r2SCAN with HSE06 band edges predicts that a ZrGe/AlGaSb2(001) stack (remark: this method failed its lab check) has a Φ_Bn of 0.44 eV and a Φ_Bp of 0.41 eV. r2SCAN+rVV10 with HSE06 band edges predicts that Cr3C2(001)/LaP(100) (remark: this method failed a lab check: a barrier's change between two metals on one substrate) has a Φ_Bn of -0.47 eV and a Φ_Bp of 0.54 eV. r2SCAN+rVV10 predicts that Pm-3m BaZrO3(100), distorted by relaxation, on Fm-3m Pd(100) (remark: it rests on a soft mode; an idealized interface; this method failed its lab check) has an inverse interfacial capacitance density including ionic relaxation of 0.3 m²/F and a ΔEOT (relaxed ions) of 0.1 Å. r2SCAN with HSE06 band edges predicts that a La4Rh3/Ge(001) stack (remark: this method failed its lab check) has a Φ_Bn of 0.23 eV and a Φ_Bp of 0.42 eV. r2SCAN+rVV10 with HSE06 band edges predicts that Ca(111)/CaCd2P2(0001) (remark: this method failed a lab check: a barrier's change between two metals on one substrate) has a Φ_Bn of 1.15 eV and a Φ_Bp of 0.47 eV. r2SCAN with HSE06's opening predicts that amorphous SiO2/largely crystalline HfO2 with an oxide layer whose cations are 75% Rb and 25% Nb (remark: a learned potential made the glass) has a calculated slab band gap of 4.002 eV. r2SCAN+rVV10 with HSE06 band edges gives AgInS2(110) covered by BeTe(110) (remark: not checked against measurements) a valence band offset of BeTe with respect to AgInS2 of 0.80 eV and a conduction band offset of BeTe with respect to AgInS2 of 1.73 eV. r2SCAN+rVV10 with HSE06 band edges predicts that 1L α-In2Se3 (octahedral In down)/Au(110) (remark: this method failed a lab check: a barrier's change between two contacts, against spectra) has a Φ_Bn of -0.473 eV and a Φ_Bp of 2.011 eV. r2SCAN+rVV10 gives Cu(001) on a Ni2Si(100) substrate a work of interfacial separation per unit area of 3.22 J/m², a W_adh (upper limit 2 × metal surface energy) of 3.22 J/m², a contact angle θ of 53 degrees and an interfacial spacing d of 1.45 Å. r2SCAN+rVV10 predicts that the SrNiF6(10-10)/CuSbS2(001) interface has an interface separation energy of 0.82 J/m², a shortest nearest-neighbor distance across the interface of 2.09 Å and a dipole-induced potential shift at the interface of 3.09 eV. r2SCAN+rVV10 with HSE06 band edges gives KTbS2(0001) covered by RuAs2(010) (remark: 4f levels left out) a valence band offset of RuAs2 with respect to KTbS2 of -0.66 eV and a conduction band offset of RuAs2 with respect to KTbS2 of -2.80 eV. r2SCAN+rVV10 gives Fd-3m Ag2MoO4(111) on R-3m RbLuS2(0001) an interface separation energy of 1.29 J/m², a shortest nearest-neighbor distance across the interface of 2.54 Å and a dipole-induced potential shift at the interface of 4.24 eV. r2SCAN+rVV10 with HSE06 band edges gives a vertical PtTeS/SnS2 heterostructure of monolayers a conduction band offset of PtTeS with respect to SnS2 of -0.301 eV. HSE06 + SOC predicts that Zn0.3125Mg0.6875S0.9375Te0.0625/Hg0.0625Mg0.9375S0.9375Te0.0625, pseudomorphic on GaAs(001) has a conduction band offset of Hg0.0625Mg0.9375S0.9375Te0.0625 with respect to Zn0.3125Mg0.6875S0.9375Te0.0625 of -0.349 eV, a valence band offset of Zn0.3125Mg0.6875S0.9375Te0.0625 with respect to Hg0.0625Mg0.9375S0.9375Te0.0625 of 0.155 eV, a calculated energy gap of Zn0.3125Mg0.6875S0.9375Te0.0625 of 3.323 eV and a calculated energy gap of Hg0.0625Mg0.9375S0.9375Te0.0625 of 3.129 eV. a dielectric-dependent hybrid + SOC predicts that Ba0.5Pb0.5SnO3/LaLuO3 on BaSnO3(001) (remark: this method failed a lab check: barrier for electrons) has a conduction band offset of LaLuO3 with respect to Ba0.5Pb0.5SnO3 of 4.043 eV. r2SCAN+rVV10 with HSE06 band edges gives F-43m AlP(110) on I-42d CuAlSe2(110) (remark: this method missed its lab check) a conduction band offset of AlP with respect to CuAlSe2 of -0.42 eV.